clean monoclinic HfO₂(1̄11) surface, surface Hf atom (bonded to 6 O, and to O of the adsorbate; 0.8 Å below the adsorbate-free surface's top heavy atom; one of 2 alike) beside reacted H2O2 (split into HO2 (on Hf) and H (on O)), coverage 0.76 per nm² | PBEsol ΔSCF on r2SCAN+rVV10 geometries (remark: its lab check passed, but had no case like this; its calibration, in a metal, may not carry over; other products may be lower; less sure for a transition metal in a compound) | EB(Hf 4f7/2) (adsorbate-free surface E_vac = 0, calibrated to one experimental line): 21.19 eV
α-cristobalite SiO2(101) with 4.9 single silanols per nm², Hf atom (in C9H24HfN3O3; bonded to 3 N, and to 2 O of the surface) of the adsorbed product of the step O-Hf(NEtMe)3* + O3 → O-Hf(NEtMe)2(NMeCHMe-OOOH)* (earlier: Hf(NEtMe)4 binds at O-H and loses NEtMe as HNEtMe), coverage 0.61 per nm² | r2SCAN ΔSCF on r2SCAN+rVV10 geometries (remark: its lab check passed, but had no case like this; its calibration, in a metal, may not carry over; the product may have lower forms; less sure for a transition metal in a compound) | EB(Hf 4f7/2) (adsorbate-free surface E_vac = 0, calibrated to one experimental line): 20.97 eV
dimerized Si(100) (2×1) with a monolayer of Cl, one on each dimer atom, Hf atom (in F4Hf; bonded to 4 F, and to Cl of the surface) of reacted HfF4 (turned into ClF4Hf (with Cl from the slab, on Si)), coverage 0.85 per nm² | HSE06 ΔSCF on r2SCAN+rVV10 geometries (remark: its lab check passed, but had no case like this; its calibration, in a metal, may not carry over; other products may be lower; less sure, as electrons probably drifted into a level that the hole pulls down; less sure for a transition metal in a compound) | EB(Hf 4f7/2) (adsorbate-free surface E_vac = 0, calibrated to one experimental line): 23.00 eV